## Ag2ZnSnS3Te in Cm, Cm order with 67% unlike pairs
DFT (PBEsol) results
energy relative to the Cm order with 100% unlike pairs: 20.89 meV/atom

## monoclinic CsIBr in C2/m, monoclinic, C2/m-ordered, unlike-pair fraction 50%
RPA@r2SCAN results
energy relative to the Cm order with 100% unlike pairs: -54.69 meV/atom

## Rb4ZnCdGeSn in Cm, Cm order with 50% unlike pairs
PET-OMat-S (machine-learned potential) results
energy relative to the Cm order with 100% unlike pairs: 2.866 meV/atom